DFT results

heavily doped InAs (F-43m) with 1.56% substitution of In by Be ([Be] = 2.8×10²⁰ cm⁻³), neutral dopant in a periodic supercell, lattice parameters fixed at undoped r2SCAN+rVV10 values, -43m site symmetry by r2SCAN (remark: not checked against measurements) → mean NN distance dNN of Be 2.333 Å, Be offset from the regular lattice position 0.00 Å, mean undoped-host bond length at the substitution site 2.634 Å
Be-substituted InGaZnO4 (R3m, 11.1% of the Zn sublattice, 1.4×10²¹ cm⁻³), crystal with Ga and Zn in separate layers, periodic array of neutral dopants, at the undoped r2SCAN lattice, site symmetry m by r2SCAN (remark: not checked against measurements; the cell's shape limits the site symmetry) → mean NN distance dNN of Be 1.741 Å, minimum nearest-neighbour distance of Be 1.716 Å, d_max(Be–NN) 1.753 Å, Be offset from the regular lattice position 0.06 Å, mean undoped-host bond length at the substitution site 1.987 Å